DFT results

1. Cs3YTa2O8 (P-3m1): r2SCAN electrons per atom (filled shells, Cs 5p) 5.9, band centre from the valence band top (filled shells, Cs 5p) -6.43 eV, electrons per atom (filled shells, Y 4d) 1.1, band centre from the valence band top (filled shells, Y 4d) -2.29 eV, electrons per atom (filled shells, Ta 5d) 2.6, band centre from the valence band top (filled shells, Ta 5d) -2.43 eV
2. tetragonal ThAs2: r2SCAN electrons per atom (filled shells, Th 6d) 2.6, electrons per atom (filled shells, Th 5f) 0.6, band centre from the Fermi level (filled shells, Th 5f) -1.31 eV, electrons per atom (filled shells, As 4s) 1.6, band centre from the Fermi level (filled shells, As 4s) -10.08 eV, electrons per atom (filled shells, As 4p) 3.4
3. VTeF2 (P2/c): r2SCAN+U+rVV10 electrons per atom (filled shells, V 3d) 3.4, band centre from the Fermi level (filled shells, V 3d) -1.22 eV, electrons per atom (filled shells, Te 5s) 1.9, band centre from the Fermi level (filled shells, Te 5s) -11.18 eV, electrons per atom (filled shells, Te 5p) 4.0, band centre from the Fermi level (filled shells, Te 5p) -2.62 eV
4. BiInTeS2 (P21/m): r2SCAN+rVV10 electrons per atom (filled shells, Bi 6s) 2.0, band centre from the valence band top (filled shells, Bi 6s) -10.20 eV, electrons per atom (filled shells, Bi 6p) 2.3, electrons per atom (filled shells, In 5s) 1.0, band centre from the valence band top (filled shells, In 5s) -5.99 eV, electrons per atom (filled shells, In 5p) 1.6
5. Nb4AlC2As (P-6m2): r2SCAN electrons per atom (filled shells, As 4s) 1.5, band centre from the Fermi level (filled shells, As 4s) -12.02 eV, electrons per atom (filled shells, As 4p) 3.5, band centre from the Fermi level (filled shells, As 4p) -4.15 eV
6. Nb8Fe2PdSb4 (I-42m): r2SCAN electrons per atom (filled shells, Sb 5s) 1.4, band centre from the Fermi level (filled shells, Sb 5s) -10.59 eV, electrons per atom (filled shells, Sb 5p) 3.5, band centre from the Fermi level (filled shells, Sb 5p) -3.97 eV
7. NiSbAs (Pmn21): r2SCAN electrons per atom (filled shells, Ni 3d) 8.8, band centre from the Fermi level (filled shells, Ni 3d) -2.66 eV, electrons per atom (filled shells, Sb 5s) 1.7, band centre from the Fermi level (filled shells, Sb 5s) -9.54 eV, electrons per atom (filled shells, Sb 5p) 3.2, band centre from the Fermi level (filled shells, Sb 5p) -3.62 eV
8. TiFeCo2Ir2Al2 (P-4m2): r2SCAN electrons per atom (filled shells, Ir 5d) 8.1, band centre from the Fermi level (filled shells, Ir 5d) -3.78 eV, electrons per atom (filled shells, Al 3p) 2.6, band centre from the Fermi level (filled shells, Al 3p) -4.23 eV
9. AgNiIrF6 (P-31c): r2SCAN+U electrons per atom (filled shells, Ag 4d) 9.9, band centre from the valence band top (filled shells, Ag 4d) -1.36 eV, electrons per atom (filled shells, Ni 3d) 8.2, band centre from the valence band top (filled shells, Ni 3d) -3.76 eV, electrons per atom (filled shells, Ir 5d) 7.0, band centre from the valence band top (filled shells, Ir 5d) -1.82 eV
10. Na2TmWO4(PO4) (Ibca): r2SCAN electrons per atom (filled shells, O 2p) 4.9, band centre from the valence band top (filled shells, O 2p) -1.91 eV
11. RbCeSn2Br8 (P-1): r2SCAN+U electrons per atom (filled shells, Rb 4p) 6.0, band centre from the valence band top (filled shells, Rb 4p) -10.04 eV, electrons per atom (filled shells, Ce 5d) 1.6, electrons per atom (filled shells, Ce 4f) 1.2, band centre from the valence band top (filled shells, Ce 4f) -0.11 eV, electrons per atom (filled shells, Sn 5s) 1.9
12. YSc2Au4Zn (R-3m): r2SCAN electrons per atom (filled shells, Y 4d) 2.2, band centre from the Fermi level (filled shells, Y 4d) -2.62 eV, electrons per atom (filled shells, Sc 3d) 2.0, band centre from the Fermi level (filled shells, Sc 3d) -2.52 eV, electrons per atom (filled shells, Au 5d) 9.6, band centre from the Fermi level (filled shells, Au 5d) -5.18 eV
13. Ba2Mg4GaSi3 (P-4m2): r2SCAN electrons per atom (filled shells, Si 3p) 4.1, band centre from the Fermi level (filled shells, Si 3p) -1.62 eV
14. TiPt9In2 (P4/mmm): r2SCAN electrons per atom (filled shells, In 5p) 2.1, band centre from the Fermi level (filled shells, In 5p) -4.76 eV
15. Hf6FeTe2 (P-62m): r2SCAN electrons per atom (filled shells, Hf 5d) 3.2, band centre from the Fermi level (filled shells, Hf 5d) -2.20 eV, electrons per atom (filled shells, Fe 3d) 6.9, band centre from the Fermi level (filled shells, Fe 3d) -1.99 eV, electrons per atom (filled shells, Te 5s) 1.5, band centre from the Fermi level (filled shells, Te 5s) -13.59 eV
16. SrBe2N2 (I4/mcm): r2SCAN electrons per atom (filled shells, N 2p) 4.5, band centre from the valence band top (filled shells, N 2p) -2.06 eV
17. SrMg2Hf2O7 (I4/mmm): r2SCAN electrons per atom (filled shells, Hf 5d) 1.8, band centre from the valence band top (filled shells, Hf 5d) -3.41 eV, electrons per atom (filled shells, O 2p) 5.2, band centre from the valence band top (filled shells, O 2p) -2.38 eV
18. RbCrCl3 (C2/c): r2SCAN+U+rVV10 electrons per atom (filled shells, Rb 4p) 6.0, band centre from the valence band top (filled shells, Rb 4p) -10.86 eV, electrons per atom (filled shells, Cr 3d) 4.6, band centre from the valence band top (filled shells, Cr 3d) -2.10 eV, electrons per atom (filled shells, Cl 3p) 5.6, band centre from the valence band top (filled shells, Cl 3p) -3.81 eV
19. SrMg4AgIn2 (R-3m): r2SCAN electrons per atom (filled shells, Ag 4d) 9.9, band centre from the Fermi level (filled shells, Ag 4d) -5.51 eV, electrons per atom (filled shells, In 5s) 1.6, band centre from the Fermi level (filled shells, In 5s) -5.74 eV, electrons per atom (filled shells, In 5p) 3.7, band centre from the Fermi level (filled shells, In 5p) -2.07 eV
20. Rh6In2N (Fm-3m): r2SCAN electrons per atom (filled shells, N 2p) 3.9, band centre from the Fermi level (filled shells, N 2p) -7.23 eV
21. BaSrGa4O8 (P-31m): r2SCAN electrons per atom (filled shells, O 2p) 5.1, band centre from the valence band top (filled shells, O 2p) -1.82 eV
22. BaNdMn2O5 (P4/mmm): r2SCAN+U electrons per atom (filled shells, O 2p) 5.1, band centre from the Fermi level (filled shells, O 2p) -3.87 eV
23. Ti3ZnO (Cmcm): r2SCAN electrons per atom (filled shells, Ti 3d) 3.0, band centre from the Fermi level (filled shells, Ti 3d) -1.66 eV, electrons per atom (filled shells, Zn 3d) 9.9, band centre from the Fermi level (filled shells, Zn 3d) -7.25 eV, electrons per atom (filled shells, O 2p) 4.9, band centre from the Fermi level (filled shells, O 2p) -7.73 eV
24. La2Ru12P7 (P-6): r2SCAN electrons per atom (filled shells, La 5d) 2.3, band centre from the Fermi level (filled shells, La 5d) -2.94 eV, electrons per atom (filled shells, La 4f) 0.2, band centre from the Fermi level (filled shells, La 4f) -1.89 eV, electrons per atom (filled shells, Ru 4d) 7.3, band centre from the Fermi level (filled shells, Ru 4d) -2.71 eV